Simulation summary

formula & system & theory & remark & result \\
\hline
clean AlN(10-10) with adsorbed SiHCl3 & intact molecule, surface coverage 1.08 nm^-2 & HSE06-D3//r2SCAN+rVV10 & not checked against measurements; partly dissociated, with a bond stretched by over 18%; at best metastable, as a reacted form is lower in r2SCAN+rVV10 & adsorption energy (negative if bound) -3.35 eV \\
Ru(cymene)(tmm) adsorbed on Ru(0001) precovered with 3.8 NH per nm² & 1.59 nm² cell, cymene: p-cymene, tmm: trimethylenemethane & rev-vdW-DF2 & this method missed its lab check on clean surfaces & adsorption energy (negative if bound) -0.96 eV; change in adsorption energy from the clean surface (positive if weaker) 0.83 eV \\
adsorbed TaCl5 on fluorinated bixbyite-phase In2O3(111) with a bridging F density of 3.4 nm⁻² & intact molecule, surface coverage 0.56 nm^-2 & rev-vdW-DF2//r2SCAN+rVV10 & not checked against measurements; a bond of the surface opens & adsorption energy (negative if bound) -1.68 eV \\
H2O(ads) on Mo(110) with an initial EtCp coverage of 2.3 per nm² & surface cell area 1.75 nm² & RPBE//rev-vdW-DF2 & the same calculation in rev-vdW-DF2 missed its lab check on clean surfaces & adsorption energy (negative if bound) 0.39 eV \\
SiHMe3 adsorbed on aminated monoclinic HfO2(001), with 3.8 bridging NH2 and 3.8 bridging OH per nm² & intact molecule, surface coverage 0.95 nm^-2 & rev-vdW-DF2//r2SCAN+rVV10 & not checked against measurements; the surface is metastable, as it has a lower form & adsorption energy (negative if bound) -0.48 eV \\
adsorbed N2O on rutile TiO2(110) after chlorination to 2.6 terminal plus 2.6 bridging Cl per nm² & intact molecule, surface coverage 0.87 nm^-2 & RPBE-D3//r2SCAN+rVV10 & not checked against measurements; depends on the slab's thickness & adsorption energy (negative if bound) -0.39 eV \\
RhH(CO)4* on O-precovered Rh(111), 10.2 O nm⁻² & surface cell area 1.57 nm² & r2SCAN+rVV10//rev-vdW-DF2 & the same calculation in rev-vdW-DF2 missed its lab check on clean surfaces; it may split as it lands; the slab's lower magnetic state isn't used & adsorption energy (negative if bound) -2.41 eV \\